Within DFT (r2SCAN), CaY2C [P63/mmc] is found to have a net magnetic moment of 0.11 μB per atom. Within hybrid DFT (HSE06), rhombohedral LaFeO$_3$ is found to have a calculated band gap of 3.73 eV. Within hybrid DFT (HSE06), AgMnO$_4$ [I$\bar{4}$2m] is found to have a calculated least direct gap of 1.03 eV. K2AgHgCl6 [P21/c] was studied in r2SCAN+rVV10, where its density equals 3.74 g/cm³, its energy above competing phases equals 14 meV/atom and its cohesive energy equals 2.74 eV/atom. Within DD-RSH-CAM with spin-orbit coupling, ordered Rb$_{1.5}$K$_{0.5}$NaP [P3m1] is found to have a calculated band gap of 1.28 eV. Gd$_2$Ni$_5$Cu$_8$Al$_4$ [C2/m] was studied in DFT (r2SCAN), where its largest atomic moment equals 7.08 μB, its magnetisation equals 0.66 T, its size of the spin polarisation at Fermi level equals 20 % and its lead of parallel spins over the best other order equals 2 meV per magnetic atom. Within DFT (r2SCAN), VRuBe$_2$ [Fm$\bar{3}$m] is found to have a calculated band gap of 0.00 eV. Within hybrid DFT (HSE06), palmierite-type Ba$_3$Nb$_2$O$_8$ is found to have a calculated least direct gap of 6.23 eV, a density of 5.30 g/cm³ and an energy above competing phases of 8 meV/atom. Co$_2$Be [I4/mcm] was studied in DFT (r2SCAN), where its net magnetic moment equals 1.07 μB per atom. Zn$_3$WN$_4$ [P$\bar{4}$3m] was studied in DFT (r2SCAN), where its density equals 7.47 g/cm³ and its cohesive energy equals 4.33 eV/atom. Within HSEsol, NaCl-type BaO is found to have a calculated band gap of 3.08 eV. In experiments on it, the band gap is 4.0 eV (rocksalt). Sr$_4$O(PO$_4$)$_2$ [I$\bar{4}$2m] was studied in DFT (r2SCAN), where its net magnetic moment equals 0.00 μB per atom.